DFT results

Crystal, Space group, Functional, Result
Ti2MnIr, "P4/mmm, #123", r²SCAN, "absorption cross section per particle volume (C_abs/V) for a small sphere immersed in water, 400 to 700 nm 7.4 μm²/μm³; absorption cross section per particle volume (C_abs/V) for a small sphere immersed in water, 700 to 1350 nm 2.2 μm²/μm³"
SrFe(PO4)F2, "P21/c, #14", r2SCAN+U, max. atomic-sphere spin moment ms 4.06 μB; energy of the lowest competing magnetic order relative to the lowest altermagnetic order -1.1 meV per magnetic atom
Ag4Zn2Sn, "I4/mmm, #139", r²SCAN, real part of the relative permittivity at 633 nm -21; imaginary dielectric function ε2(633 nm) 19
C6H4Cl2N2NiO, "P2/c, #13", r2SCAN+rVV10 shifted to the HSE06 gap, long-wavelength refractive index 1.94; high-frequency dielectric constant ε∞ 3.77; index of refraction at 589 nm 2.03; optical anisotropy Δn in the long-wavelength limit 0.400; birefringence Δn at 589 nm 0.465; photon energy hν at the 1 per micron onset of direct absorption 2.85 eV
YScNi2Al4, Amm2, r²SCAN, real part of the relative permittivity at 633 nm -2.1; imaginary dielectric function ε2(633 nm) 19
MnFe2Pt9, "P4/mmm, #123", r²SCAN, slope of ln(magnetic moment) vs. ln(volume) 0.44; bulk modulus B 240 GPa
C15H13MnNO5, P-1, HSE, theoretical min. direct gap 2.60 eV
Mn2O2Se, "I4/mmm, #139", r²SCAN, slope of ln(magnetic moment) vs. ln(volume) 0.26; bulk modulus B 102 GPa
LiSnS2, R-3m, r²SCAN, "absorption cross section per particle volume (C_abs/V) for a small sphere immersed in water, 400 to 700 nm 3.5 μm²/μm³; absorption cross section per particle volume (C_abs/V) for a small sphere immersed in water, 700 to 1350 nm 13 μm²/μm³"
Tl3Bi2ScSe6, C2/m, r2SCAN+rVV10, nearest-neighbour Sc–Se distance 2.75 Å; nearest-neighbour Bi–Se distance 2.93 Å; nearest-neighbour Tl–Se distance 3.22 Å
Ag2Zn(SCN)4, C2/c, r²SCAN, shear modulus 6.5 GPa; modulus of elasticity in tension 16.7 GPa; Poisson's ratio 0.28; mass per unit volume 2.81 g cm⁻³; bulk modulus B 10.1 GPa; universal anisotropy index A^U 1.7
C14H12N2O8, "P-1, #2", r2SCAN+rVV10, avg. Bader charge (C) 0.64 e; avg. Bader charge (H) 0.31 e; avg. Bader charge (O) -1.25 e; avg. Bader charge (N) -1.38 e